First-principles data

Crystal & Symmetry & Case & Theory & Result \\
\hline
Ba₂Ga₄TeSe₇ & Pm & - & GGA-PBEsol & static εr 10.7 \\
Cd2MgZn3Te6 & P1 & - & evGW0@r2SCAN & calculated band gap Eg 2.34 eV \\
Cs₂SiGeH₆ & Pm & on the lattice of Rb2SiGeH6 & r2SCANh+SOC & calculated Eg^dir 2.913 eV \\
L12 Fe3Pt & Pm-3m & +3% biaxial strain in the (111) plane, other dimensions held & MACE-MPA-0 (machine-learned potential) & min. optical phonon freq. at Γ (imag. as negative) 110.8 cm⁻¹ \\